DFT results

When a C atom (in C8H12Ir; bonded to H, 2 C and Ir; one of 4 alike) of the adsorbed product of the step O-H* + Ir(EtCp)(cod) → O-Ir(cod)* + EtCpH (cod = 1,5-cyclooctadiene) on (101)-oriented α-cristobalite SiO2 with a single-silanol surface concentration of 4.9 × 10¹⁴ cm⁻² (adsorbed at an areal density of 0.61/nm²) is calculated with PBEsol ΔSCF on r2SCAN+rVV10 geometries (remark: not checked against measurements; the product may have lower forms), the core-level C 1s binding-energy shift (relative to C bonded to H, 2 C and Ir in gaseous Ir(EtCp)(cod), 1.43, 1.44 and 2.23 Å from its heavy neighbours) is -0.04 eV.